Computed values

formula & symmetry & functional & remark & result \\
\hline
Ag3(SeO4)F & P-43m & r2SCAN & signs depend on the cell's orientation & frequency-doubling coefficient d14 -9.21 pm/V \\
La5AgSe8 & I-4 & r2SCAN & signs depend on the cell's orientation & frequency-doubling coefficient d14 8.46 pm/V; frequency-doubling coefficient d31 1.38 pm/V \\
Zn2GeTe4 & I-42m & r2SCAN & signs depend on the cell's orientation & frequency-doubling coefficient d14 -162 pm/V \\
Sr4LaO(BO3)3 & Cm & r2SCAN & signs depend on the cell's orientation & frequency-doubling coefficient d12 1.70 pm/V; frequency-doubling coefficient d32 1.12 pm/V; frequency-doubling coefficient d13 -0.90 pm/V; frequency-doubling coefficient d33 -0.73 pm/V; frequency-doubling coefficient d31 -0.42 pm/V; frequency-doubling coefficient d11 0.03 pm/V \\